First-principles data

isolated slab with 4 metal-atom layers built from bulk P21/c Hf0.5Zr0.5O2 in the (011) orientation, alternating Hf and Zr planes, bare surfaces
functional: PBEsol on r2SCAN+rVV10 geometries
remark: not checked against measurements
surface energy (mean of both faces): 1.5 J m-2
energy measured from that of the bulk P21/c monoclinic structure: 875.1 meV per cation
absolute vacuum-level difference between the two surfaces: 0.00 eV

O at the bcc Mo Σ17 (530)[001] symmetric tilt grain boundary, Γ = 1/0.87 atoms/nm²
functional: r²SCAN
remark: only its sign was checked against measurements
change in Griffith work of interfacial separation per solute atom (Rice-Wang, negative if embrittling), solute at the energetically preferred site on either fracture surface: -2.32 eV
Δ(2γ_int), solute at its most stable site on either fracture surface: -0.43 J m-2

Si–Ge bond-breaking step for Si(OSiH3)2(GeH3)-GeH3 + OH⁻ in aqueous solution (cluster model of the SiGe underlying the native oxide), 3 added explicit waters, c(etchant) = 1 mol/L, along the associative path
functional: LC-ωPBE-D3(BJ)/SMD//B3LYP-D4
remark: this method missed its lab check
complexation free energy at 25 °C (reactant complex minus separated reactants): 37.7 kJ mol⁻¹
Gibbs free energy of the first transition state (Si-O bond formation and H transfer) relative to the separated reactants at 25 °C: 42.3 kJ mol⁻¹
Gibbs energy change from the separated reactants to the first intermediate (adduct) at 25 °C: 8.5 kJ mol⁻¹
ΔG(separated reactants → Int2) at 25 °C, with the bond cleaved and a new substituent on the central atom: -16.0 kJ mol⁻¹
ΔG(separated reactants → H-transfer TS3) at 25 °C: -13.3 kJ mol⁻¹
free energy of the product complex with respect to the isolated reactants at 25 °C: -110.7 kJ mol⁻¹

4H-silicon carbide, P-on-C substitution neighboring a N interstitial (P_C–N_i), ground-state configuration in each charge state
functional: HSE06
remark: not checked against measurements
Ω_rel at q = 0: 21.3 Å³
slope of the defect formation energy versus biaxial strain in the (001) plane (tensile positive) for charge state 0: -679 meV/%
strain derivative of the defect formation energy for uniaxial stress along [100] (tensile strain positive), charge state 0, minimum over defect orientations: -348 meV/%
strain derivative of the defect formation energy for uniaxial stress along [100] (tensile strain positive), charge state 0, maximum over defect orientations: -139 meV/%

interstitial Mo in amorphous NbN, largest interstitial voids as initial sites, relaxed, arithmetic mean over sites
functional: RPBE on r2SCAN geometries
remark: not checked against measurements; a learned potential made the glass; the glass settled further at some sites
E_sol (ref. bulk Mo): 0.98 eV

isolated neutral P–Sn atom pair, lowest electronic state found, relative to the separated-atom limit
functional: scalar-relativistic Hartree-Fock
remark: not checked against measurements
V(r = 2 Å): 0.823 eV
V(r = 2.2 Å): -0.508 eV

platinum (Pt) (Fm-3m), isolated [110] wire in vacuum, 1.26 nm in diameter,, 23 atoms/cell, 300 K, I ∥ wire axis
functional: PBEsol
remark: not checked against measurements
conductance in the ballistic limit: 22.8 G₀
ballistic conductance per unit cross-sectional area: 1.42 ×10¹⁵ S/m²
ballistic conductance per unit area normalised by its bulk value: 0.663
electrical conductivity normalized to the bulk value for the same constant relaxation time: 0.521

Hf(NEtMe)4 adsorbed on Si(100)-(2×1), with one OH and one H on each dimer, and every OH on the same side of the row, coverage 0.42 per nm², reacted: HfC12H33N4 (with H from the surface, on O)
functional: r2SCAN+rVV10
remark: not checked against measurements; other products may be lower
reactive adsorption energy from the gas (negative if exothermic): -2.50 eV

low-density amorphous structure of InGaZnO4 at 5.53 grams per cubic centimetre, In atom (bonded to 6 O; 3.59 Å from the defect) at an O vacancy holding two H (charge +2; as one H on metal and a hydroxyl; the missing O was bonded to 1 In, 1 Ga and 1 Zn; nearest metals Zn at 1.9 Å, In at 2.1 Å, Ga at 2.7 Å, Zn at 3.4 Å and Zn at 3.4 Å)
functional: LAK on r2SCAN geometries
remark: such values missed their lab check, which had only other elements; a learned potential made the glass
C_Q(¹¹⁵In): -216 MHz

reaction Ni(iPr-dad)2(g) + SiH4(g) → NiSi(s) + 10/3 CH3CHCH2(g) + 2 CH3CN(g) + 2 HCN(g) + 4 H2(g), iPr-dad: 1,4-diisopropyl-1,4-diazabutadiene
functional: RPBE//rev-vdW-DF2
remark: this method missed its lab check, putting depositions too far uphill
electronic energy of reaction: 3.07 eV
ΔG at 200 °C with each gas at 1 bar: -5.16 eV
ΔG at 300 °C with each gas at 1 bar: -6.65 eV
ΔG at 400 °C with each gas at 1 bar: -8.14 eV

BHCl2* → BCl2* + H* on Ni(111)
functional: harmonic transition-state theory on r2SCAN+rVV10//rev-vdW-DF2
remark: the same calculation in rev-vdW-DF2 missed its lab check on barriers
log10(k1/s⁻¹), forward step, T = 200 °C: 11.2
log10(k1/s⁻¹), forward step, T = 300 °C: 11.7
log10(k1/s⁻¹), forward step, T = 400 °C: 12.0
common logarithm of the rate constant of the back reaction in s⁻¹ per site, at 300 °C and unit coverages: 10.8
log10 of the reaction probability per incident gas molecule at 300 °C: 0.0

RhH(PF3)* dissociation into RhH* and PF3* on the Al/Rh-terminated RhAl(110) surface
functional: r2SCAN+rVV10//rev-vdW-DF2
remark: the same calculation in rev-vdW-DF2 missed its lab check; the barrier may be too low, as DFT didn't follow the whole path; an earlier saddle may be higher
Ea from the adsorbed reactant: 0.98 eV

amorphous oxide with a metal composition of In:Ga:Zn = 2:3:1, O atom (bonded to 3 Ga; 3.72 Å from the defect) at interstitial H (charge -1; as H on metal; nearest metals Ga at 1.6 Å, In at 2.2 Å, Ga at 3.0 Å, Zn at 3.0 Å and Ga at 3.3 Å)
functional: HSE06 on r2SCAN geometries
remark: such values missed their lab check; a learned potential made the glass; usually not the lowest form at this charge; includes a lasting rearrangement of the glass
¹⁷O NMR quadrupolar coupling parameter C_Q: 5.65 MHz

reaction of adsorbed Ti(NH)I4 to give adsorbed Ti(HI)NI3 on a slab of TiN(100) terminated by N/Ti
functional: optB88-vdW//rev-vdW-DF2
remark: this method puts whole depositions too far uphill
reaction energy with each species adsorbed separately: 1.26 eV

amorphous ternary oxide containing indium and zinc in a mole ratio of 2 to 1, In atom (neighbours O at 2.13, 2.17, 2.17, 2.21, 2.21 and 2.24 Å; nearest metal Zn at 3.13 Å; 4.57 Å from the defect) at interstitial H (charge 0; as H on metal; nearest metals Zn at 1.7 Å, In at 2.3 Å, Zn at 2.4 Å, Zn at 2.6 Å and In at 3.2 Å)
functional: LAK on r2SCAN geometries
remark: a learned potential made the glass; the structure isn't a minimum in HSE06; this form is never the stable one in HSE06
s contribution to the local spin moment in the PAW sphere: -0.001 electrons
l = 1 projected spin population in the atom's PAW augmentation sphere: 0.002 electrons
d-orbital spin population in the atom's PAW sphere: 0.003 electrons

Al2O3/Al0.25Ga0.75N(0001) interface, Al atom (bonded to 5 O at 1.83 to 1.97 Å; 1.7 Å into the amorphous Al2O3 from the interface at the Ga face (0001) of Al0.25Ga0.75N) in a stack
functional: PBEsol ΔSCF on HSE06 geometries
remark: atoms' shifts narrowly missed their lab check; one small model of the interface; the glass has partly ordered; the frozen core made Al's shifts 12% off in test molecules; includes this model's interface dipole
Al 2p core-level shift with respect to the mean binding energy in the Al0.25Ga0.75N interior: 1.43 eV
initial-state (IS) term of the Al 2p core-level shift (CLS) with the mean line inside the Al0.25Ga0.75N set to zero: 0.86 eV
total minus initial-state Al 2p core-level shift (both relative to the mean line inside the Al0.25Ga0.75N): 0.57 eV